Task: estimate the the study of adsorption in HSE06+D4 (starting from r²SCAN's structures) result for monoclinic MgZnSnIrSbO$_{8}$ (1 0 0) (space group P2$_{1}$, monoclinic) (slab: large).
Answer: HSE06-D4 adsorption energy of OH 1.34 eV

Task: estimate the the study of adsorption in HSE06+D4 (starting from r²SCAN's structures) result for the (10-10) surface of K2HfSi3O9 (space group P63/m) (slab: large).
Answer: HSE06-D4 adsorption energy of OH 1.16 eV

Task: estimate the the study of adsorption in HSE06+D4 (starting from r²SCAN's structures) result for the (0 1 0) facet of pucherite (BiVO$_{4}$).
Answer: HSE06-D4 adsorption energy of OH 2.43 eV

Q: What does the study of adsorption in HSE06+D4 (starting from r²SCAN's structures) give for tetragonal LaMg$_{2}$Zn$_{4}$ (1 0 1) (space group I4/mmm, tetragonal)?
A: The HSE06-D4 adsorption energy of OH is -1.66 eV, the Cl adsorption energy (HSE06+D4) is -2.33 eV and the HSE06+D4 adsorption energy difference ΔE_Cl* − ΔE_OH* is -0.67 eV.

Q: What does the study of adsorption in HSE06+D4 (starting from r²SCAN's structures) give for the (0001) surface of MgHfO3 (space group R-3) (slab: large)?
A: The HSE06-D4 adsorption energy of OH is 2.09 eV.

Q: What does the study of adsorption in HSE06+D4 (starting from r²SCAN's structures) give for trigonal Ni$_{5}$Sb$_{4}$O$_{15}$ (0001) (space group P$\bar{3}$, trigonal) (slab: large)?
A: The HSE06-D4 adsorption energy of OH is 1.37 eV.

Q: What does the study of adsorption in HSE06+D4 (starting from r²SCAN's structures) give for rhombohedral Pb$_{2}$O$_{3}$ (0001) (space group R$\bar{3}$, rhombohedral) (slab: large)?
A: The HSE06-D4 adsorption energy of OH is 2.25 eV.

Task: estimate the the study of adsorption in HSE06+D4 (starting from r²SCAN's structures) result for orthorhombic Cr$_{2}$Mo$_{3}$O$_{12}$ (1 0 0) (space group Pbcn, orthorhombic) (slab: large).
Answer: HSE06-D4 adsorption energy of OH 1.06 eV

Q: What does the study of adsorption in HSE06+D4 (starting from r²SCAN+rVV10's structures) give for orthorhombic PtAgAu$_{4}$ (0 0 1) (space group Cmcm, orthorhombic) (slab: large)?
A: The HSE06-D4 adsorption energy of OH is 1.20 eV, the HSE06-D4 adsorption energy of OOH is 4.71 eV and the ΔE$_{ad}$(OH) − ΔE$_{ad}$(OOH) from D4-corrected HSE06 is -3.50 eV.

Task: estimate the the study of adsorption in HSE06+D4 (starting from r²SCAN's structures) result for the (0001) surface of BaNi3O7 (space group R-3) (slab: large).
Answer: HSE06-D4 adsorption energy of OH 2.59 eV

Q: What does the study of adsorption in HSE06+D4 (starting from r²SCAN's structures) give for hexagonal LaY$_{2}$In$_{3}$O$_{9}$ (11$\bar{2}$0) (space group P6$_{3}$, hexagonal)?
A: The HSE06-D4 adsorption energy of OH is 1.42 eV.

Task: estimate the the study of adsorption in HSE06+D4 (starting from r²SCAN's structures) result for monoclinic Nd$_{2}$GeO$_{5}$ (1 0 0) (space group P2$_{1}$/c, monoclinic).
Answer: HSE06-D4 adsorption energy of OH 1.85 eV